According to r2SCAN+rVV10, the potassium gadolinium fluoride K3GdF6 (P-3m1) has a computed E_gap of 5.4 eV.